First-principles data

compound, space group, system, functional, remark, result
Nb2Mo3, R-3m, "(0001) surface, 9.2 Å film", PBEsol, -, mean density of states in a window of roughly ±0.2 eV centred on EF 0.971 states/eV per atom
Ta₂GaC MAX phase, "P6₃/mmc, no. 194", -, optPBE-vdW, -, mean density of states in a window of roughly ±0.4 eV centred on EF 0.371 states/eV per atom
Co₄Pd(112̄0) surface, "R3̄m, no. 166", d_slab = 7.6 Å, r2SCAN, -, vacuum work function 4.41 eV
PbSn₂Te₃(010) surface, "Immm, no. 71", d_slab = 6.3 Å, HISS+SOC, doubtful: it includes the strain energy of another functional's geometry, surface formation energy 0.11 J/m²
Hf6TiN7, I4/mmm, "Zr substituting for Hf (site 1 of 3), 8.33% Zr", r2SCAN, -, mean density of states in a window of roughly ±0.4 eV centred on EF 0.328 states/eV per atom
Ca₂CuFeO₃Se, "P4/nmm, no. 129", -, PBEsol, -, formation energy -1.83 eV atom⁻¹
CsVP₂S₇, "C2, no. 5", -, PBEsol+DMFT, -, maximum long-time d-shell magnetic moment in the paramagnetic phase 2.050 μB; largest equal-time local magnetic moment of any d shell 2.354 μB
In₅GaTeSe₅, "P3m1, no. 156", -, HSE06+D3(BJ), -, calculated widest DOS gap near the Fermi level EF 0.911 eV; calculated energy separation between the highest filled and lowest empty states 0.911 eV
ZnTe, F-43m, "Be substituting for Zn, 1 in 16", r2SCAN, -, "unit-cell parameter a 6.085 Å; ⟨dNN⟩ (dopant site, 4-fold coordination) 2.488 Å; ΔV_atom/V_atom -1.402 %"
Al₄PAs₃, "R3m, no. 160", "neutral phosphorus-on-arsenic antisite defect (P_As) (site 1 of 3), supercell size: 32 atoms, reference: pure elements", PBEsol, -, defect formation energy -0.26 eV
HfPt₂Cu, -, "(100) film, thickness ≈ 8 Å, indexed as {110} in the underlying tetragonal cell, Zn substituted for the outermost Cu", PBEsol, -, vacuum work function 4.65 eV
Nb₃Au₂(110) surface, "I4/mmm, no. 139", d_slab = 9.5 Å, PET-OMAD-S (machine-learned potential), -, surface formation energy 1.84 J/m²
NbW₂Mo(110) surface, "Fm3̄m, no. 225", d_slab = 4.5 Å, HSE06, -, mean density of states in a window of roughly ±0.2 eV centred on EF 0.728 states/eV per atom
Y₄AsTe₃(100) surface, "I4/mmm, no. 139", d_slab = 9.0 Å, r2SCAN+SOC, doubtful: it includes the strain energy of another functional's geometry, surface formation energy 0.46 J/m²
ScV₂AlO₆, "R3, no. 146", "neutral scandium-on-aluminum antisite defect (Sc_Al), 40 atoms/cell", r2SCAN, -, total magnetization of the cell 16 μB; largest on-site spin moment 1.677 μB
Rb₂NaCrCl₆, "Fm3̄m, no. 225", -, PBEsol+DMFT, -, maximum long-time d-shell magnetic moment in the paramagnetic phase 3.025 μB; largest equal-time local magnetic moment of any d shell 3.185 μB